Simulation summary

compound	case	theory	remark	binding energy E_b of the chlorine 2p3/2 level with respect to the vacuum level of the surface without adsorbates (calibrated to one measured line) [eV]
bare amorphous Al2O3	Cl atom (bonded to Al, and to Al of the surface; Cl-Al 2.61 Å, Cl-surface Al 2.18 Å) of intact adsorbed AlCl3, coverage 0.90 per nm²	PBEsol ΔSCF on r²SCAN+rVV10 geometries	its lab check passed, but had no case like this; one small patch, and a learned potential made the glass; partly dissociated, with a bond stretched by over 18%; a bond of the surface opens	205.47
bare diamond(100), with symmetric dimers (2×1)	Cl atom (bonded to Hf, and to C of the surface) of intact adsorbed HfCl4, coverage 0.99 per nm²	HSE06 ΔSCF on r²SCAN+rVV10 geometries	its lab check passed, but had no case like this; a lower magnetic state wasn't used	205.86